Calculated properties

## amorphous InGaZnO4, O atom (neighbours Ga at 1.88 Å (which has 4 O), Zn at 1.99 Å (4 O), Zn at 2.00 Å (4 O), Zn at 2.05 Å (4 O); 2.63 Å from the defect) at interstitial H (charge 0; as H on metal; nearest metals Zn at 1.7 Å, In at 2.2 Å, Ga at 2.7 Å, Ga at 3.1 Å and Ga at 3.2 Å)
LAK on r2SCAN geometries results
remark: a learned potential made the glass; the structure isn't a minimum in HSE06; this form is never the stable one in HSE06
s-orbital spin population in the atom's PAW sphere: 0.002 electrons
p-orbital spin population in the atom's PAW sphere: 0.066 electrons